Computed values

r2SCAN ΔSCF on r2SCAN+rVV10 geometries predicts that a surface W atom (bonded to H and 10 W; level with the adsorbate-free surface's top heavy atom; one of 2 alike) beside reacted MeSH (split into CH3S (on W) and H (on W)) on bare (110)-oriented tungsten surface (coverage = 0.88/nm2) (remark: its lab check passed, but had no case like this; other products may be lower) has a W 4f7/2 binding energy (referenced to the Fermi level, calibrated to one measured line) of 31.20 eV, a W 4f7/2 CLS relative to the substrate component of -0.19 eV, a ΔBE_initial(W 4f7/2) vs. substrate peak of -0.05 eV and a final-state component of the W 4f7/2 CLS (referenced to the substrate line) of -0.14 eV.